Simulation summary

Q: What does r2SCAN+U give for KPuGeO5 (space group C2/c)?
A: The saturation magnetization is 0.28 T.